Simulation summary

Calculations on orthorhombic MgCdInBi (Pmmm) with optB88-vdW (remark: doubtful: it includes the strain energy of another functional's geometry) yield an energy relative to the composition-weighted average of Mg2InBi and Cd2InBi in their P4/mmm forms of -18.19 meV/atom.